DFT results

1. Ag2GeS3 (Cmc21): vdW-DF-cx formation energy from the elements -0.21 eV/atom [expt.: formation enthalpy -198 kJ/mol (298 K, EMF)]
2. AuTeI (P21/c): rev-vdW-DF2 formation energy from the elements -0.09 eV/atom
3. Ni13Nd3B2 (P6/mmm): revPBE formation energy from the elements -0.36 eV/atom
4. Ti2Na2Sb2O (I4/mmm): HSE06+D3 formation energy from the elements -1.23 eV/atom